{"formula": "LiInSiTeSe₃", "sg": "#1", "xc": "r²SCAN+rVV10", "theoretical density [g cm⁻³]": 4.37, "decomposition energy ΔEd (compound minus competing phases) [meV per atom]": 24, "cohesive energy (E_coh) [eV atom⁻¹]": 3.52}